Calculated properties

titanium molybdenum nitride TiMoN2 [P6_3/mmc]
functional: r2SCAN meta-GGA
first-step gravimetric O2 capacity: 3.7 %

Rb4As2S5 [Cm]
functional: r2SCANh
first-step gravimetric O2 capacity: 2.0 %

silver zirconium telluride Ag3ZrTe4 [P-43m]
functional: r2SCAN+rVV10
first-step gravimetric O2 capacity: 0.7 %

potassium silver telluride KAg2Te2 [P2_1/m]
functional: r2SCAN+rVV10
first-step gravimetric O2 capacity: 0.8 %